Simulation summary

At the DFT-PBEsol level, CaFeIrGe₂ in F222, No. 22 (F222 configuration) (remark: doubtful: it relaxed to a cell whose proportions differ from the given one's by over 8%) shows a net magnetic moment of 0.07 μB per atom. At the DFT-r2SCAN level, CdHgBe₂S₄ in I4̄2m, No. 121 shows a density of 4.899 g/cm³, a mean distance to the nearest neighbour of 2.253 Å, a lattice constant a of 5.246 Å, a lattice constant c of 11.31 Å and a mean distance from the Be site to its 4 nearest neighbours of 2.161 Å. According to DFT-r2SCAN, BaSr₃O₃ in Imm2, No. 44 (biaxially strained by -1% in the (001) plane) (remark: doubtful) has a mean electron effective mass of 0.39 electron masses. At the AM05 level, Ni3In2 in Fddd (remark: doubtful: it includes the strain energy of another functional's geometry) shows a formation energy of 0.15 eV per atom.